DFT results

r2SCAN+rVV10 gives Ga₂GeTe (I4̄2d) a shear modulus G of 34 GPa and an E-modulus of 84 GPa.

r²SCAN gives the (101̄4) surface plane of calcite-type GaBO₃ a surface energy of 0.87 J/m2.

r2SCAN, with independent particles predicts that NaBaNb2O6 (Fm-3m) (gap: HSE06, wavelength: 222, period: 90, width: 27, height: 134) has a film refractive index at 222 nm of 2.38 and an optical constant k of the film at 222 nm of 1.35.

r2SCAN+U gives calcium vanadium oxide (CaV₂O₄) (P2/c) a ρ of 4.08 g/cc and an energy relative to the most stable decomposition products of 23 meV atom⁻¹.